First-principles data

- chalcopyrite AgGaTe₂, (110) surface plane: HSE06, as a correction to r2SCAN+rVV10 ionisation energy calculated with HSE06 5.35 eV, EA (HSE06) 3.96 eV
- O₄TiV₂ [Fd-3m, #227], (100) surface plane: HSE06, as a correction to r2SCAN+rVV10 (remark: about 1.1 eV more on a face of like energy) ionisation energy calculated with HSE06 3.64 eV, depth of the HSE06 conduction band edge below the vacuum level at the most stable surface 1.68 eV